C10H10BiBr5N2 [P-1] by r2SCAN+SOC -> SOC-corrected r2SCAN band gap 1.56 eV
cobalt bloom (Co3(AsO4)2·8H2O) by r2SCAN+U+rVV10 -> EFG tensor eigenvalue Vzz for As 3.35 ×10²¹ V/m², EFG asymmetry (As) 0.86, abs(CQ) for As 25.2 MHz, As NQR frequency ν_NQR (highest line) 14.0 MHz
C16H16BrF3O2 [P21] by r2SCAN+rVV10 -> per-atom electron population of the occupied C(2p) states 2.7, centroid of the occupied C 2p PDOS (E_VBM = 0) -4.95 eV, per-atom electron population of the occupied H(1s) states 0.7, centroid of the occupied H 1s PDOS (E_VBM = 0) -5.10 eV, per-atom electron population of the occupied O(2p) states 4.4, centroid of the occupied O 2p PDOS (E_VBM = 0) -4.30 eV
monoclinic Ba2Cl8CsV [P2/m] by r2SCAN+U+rVV10 -> electron effective mass along b 4.0 m_e, me* along a 7.6 m_e
tetragonal Al7PdSr2 [P-4m2] by r2SCAN -> EFG tensor eigenvalue Vzz for Sr -1.65 ×10²¹ V/m², EFG asymmetry (Sr) 0.64, abs(CQ) for Sr 12.2 MHz, Sr NQR frequency ν_NQR (highest line) 1.96 MHz, EFG tensor eigenvalue Vzz for Pd -1.99 ×10²¹ V/m², EFG asymmetry (Pd) 0.00
rhombohedral Ac2S6TlU [R3] by r2SCAN+rVV10 -> formation energy -1.83 eV atom⁻¹
orthorhombic CeCl5Cs2 [Pnma] by r2SCAN+U -> nearest-neighbour Ce–Cl distance 2.77 Å, nearest-neighbour Cs–Cl distance 3.43 Å
Tl3Ac2BiS6 [C2/m] by r2SCAN+rVV10 -> electron effective mass along a direction 2° from [10−1] 0.15 m_e, electron effective mass along a direction 4° from [101] 0.46 m_e, electron effective mass along b 0.62 m_e